- C20H17ClN2O4 (space group P1), at 1.5 GPa: rVV10 (remark: doubtful) electron effective mass 5.47 m₀
- Si3H10Cl2N2O4 (space group P-1): HSE06+D3(BJ) (remark: doubtful: the cell isn't fully relaxed) electron effective mass 2.02 m₀
- SiS₂ (space group C222₁): DFT (PBEsol) electron effective mass 0.87 m₀
- Sc₂MgTe₄ (space group R3̄m): optB88-vdW (remark: doubtful) electron effective mass 4.16 m₀
- In2SnBr4 (space group C2/m): DFT (PBEsol) (remark: doubtful) electron effective mass 0.60 m₀
- Al₄Ga₄Te₃SeS₄ (space group P3m1): HSE06+D3 electron effective mass 0.52 m₀
- SiO₂ (space group P2₁/c), (100) in-plane biaxial strain of -0.75%: r2SCAN meta-GGA electron effective mass 0.56 m₀ [experiment: SiO2 (amorphous): electron mass 0.5 m_e (film, tunnelling effective mass, thermally grown thin oxide, Fowler-Nordheim tunnelling)]
- C₄H₆ (space group C2/m): SCC-DFTB+LJ (tight binding) (remark: doubtful) electron effective mass 3.77 m₀